* Pb4Zn3Se7 (R3m): DFT (r2SCAN) (remark: doubtful: it includes the strain energy of another functional's geometry) formation energy -0.55 eV/atom
* Ru2NiCu5 (C2/m, #12): PET-OMat-S (machine-learned potential) frequency of the lowest Γ-point optical mode (negative values denote imaginary frequencies) -78.50 cm^-1
* B2 TiRu (Pm-3m), -0.5% uniaxial strain along [111]: DFT (r2SCAN) 589 nm reflectivity 59.49 %, refractive index n (λ = 589 nm) 5.704, optical constant k at λ = 589 nm 3.374, refractive index n (λ = 193 nm) 0.848, optical constant k at λ = 193 nm 2.874
* InSnO3 (P-31m): DFT (r2SCAN) Debye temperature derived from elastic moduli 310.5 K